First-principles data

compound, space group, method, mean distance between the scandium site and the 7 closest atoms [Å]
KScSiSe2S2, P21, HSE06, 2.774